First-principles data

- C<sub>12</sub>H<sub>14</sub>Br<sub>2</sub>I<sub>4</sub>N<sub>2</sub>Pb (P2<sub>1</sub>/c): r2SCAN + spin-orbit coupling spin splitting ΔE<sub>VB</sub> 0.00 meV, linear-in-k valence-band spin-splitting parameter 0.00 eV Å, spin-orbit-induced spin splitting in the conduction band 0.00 meV, conduction-band spin-splitting coefficient α 0.00 eV Å
- SbPO<sub>2</sub>Cl<sub>6</sub> (P2<sub>1</sub>/c): r2SCAN+rVV10 mean Bader basin volume V<sub>Bader</sub> of Sb 11.2 Å3, mean Bader basin volume V<sub>Bader</sub> of P 4.0 Å3, mean Bader basin volume V<sub>Bader</sub> of O 15.1 Å3, mean Bader basin volume V<sub>Bader</sub> of Cl 31.8 Å3
- tin(IV) fluoride (Cmmm): r2SCAN+rVV10 shifted to the HSE06 gap long-wavelength refractive index 1.53, electronic dielectric constant 2.34, index of refraction n for 589 nm light 1.54, long-wavelength birefringence 0.082, Δn at 589 nm 0.085, Abbe value 67
- C<sub>4</sub>H<sub>9</sub>NO<sub>3</sub> (P2<sub>1</sub>2<sub>1</sub>2<sub>1</sub>): r2SCAN meta-GGA r²SCAN bandgap excluding SOC 5.66 eV
- Ag<sub>2</sub>InSn (Amm2): r2SCAN meta-GGA DOS at the Fermi level (SOC included) 0.33 per eV per atom
- rubidium indium molybdate (P-3m1): r2SCAN meta-GGA Mo 4d orbital occupancy per atom 3.4, VBM-referenced center of mass of the occupied Mo 4d partial DOS -3.25 eV, O 2p orbital occupancy per atom 4.8, VBM-referenced center of mass of the occupied O 2p partial DOS -1.59 eV
- Ag<sub>3</sub>Au<sub>7</sub>Sn<sub>2</sub> (P2/m): r2SCAN meta-GGA average Ag Bader charge 0.17 e, average Au Bader charge -0.30 e, average Sn Bader charge 0.78 e
- Y<sub>2</sub>PtCu<sub>3</sub>Ga<sub>4</sub> (P-4m2): r2SCAN meta-GGA bare intraband plasma frequency ħω_p 5.29 eV, smallest eigenvalue of the unscreened plasma frequency tensor 4.20 eV, energy of the lowest plasmon mode 14.10 eV, −ε<sub>1</sub>/ε<sub>2</sub> at 633 nm 0.88, solar absorptance α<sub>s</sub> (opaque) 34 %, daylight transmittance of a 10 nm film 39 %
- Bi2InS4 (Pbam): r2SCAN meta-GGA Bi 6s orbital occupancy per atom 1.9, bismuth 6s band centre (filled states only, Fermi level at zero) -11.49 eV, Bi 6p orbital occupancy per atom 2.3, In 5s orbital occupancy per atom 1.0, indium 5s band centre (filled states only, Fermi level at zero) -7.36 eV, In 5p orbital occupancy per atom 1.6
- Ga<sub>2</sub>ZrF<sub>6</sub> (C2/m): r2SCAN+rVV10 electron effective mass m* (in-plane) 0.63 m0, n-type DOS effective mass 1.3 m0, effective density of states in the conduction band at room temperature 3.7e+19 per cm³, CB1–CB2 separation 0.68 eV, hole effective mass 0.70 m0, intralayer hole effective mass 0.47 m0
- Sc<sub>3</sub>IrSi<sub>3</sub> (Pnma): HSE06 hybrid DFT calculated band-gap energy 0.00 eV
- SrCrF5 (P21/c): r2SCAN+U n-type DOS effective mass 7.6 m0, effective density of states in the conduction band at room temperature 5.2e+20 per cm³, gap to the next-higher conduction band in the same spin channel 0.00 eV, m<sub>h</sub>* (DOS) 28 m0, effective valence band density of states (300 K) 3.7e+21 per cm³, ΔE to next VB (same spin) 0.00 eV
- BiRhTeO<sub>6</sub> (P-31c): r2SCAN meta-GGA Te 5s orbital occupancy per atom 0.8, VBM-referenced center of mass of the occupied Te 5s partial DOS -10.61 eV, Te 5p orbital occupancy per atom 1.3, VBM-referenced center of mass of the occupied Te 5p partial DOS -6.85 eV, O 2p orbital occupancy per atom 5.0, VBM-referenced center of mass of the occupied O 2p partial DOS -4.19 eV
- Sr<sub>5</sub>Cu<sub>3</sub> (I4/mcm): r2SCAN meta-GGA 4d-projected local density of states at the Fermi level per eV per strontium atom 0.57, 3d-projected local density of states at the Fermi level per eV per copper atom 0.046
- C<sub>7</sub>H<sub>14</sub>ClN<sub>10</sub>NdO<sub>6</sub> (P-1): r2SCAN+rVV10 shortest H–Cl bond length 2.15 angstrom, shortest Nd–O bond length 2.35 angstrom
- Mn5O8 (C2/m): r2SCAN+U mean Bader basin volume V<sub>Bader</sub> of Mn 8.3 Å3, mean Bader basin volume V<sub>Bader</sub> of O 14.0 Å3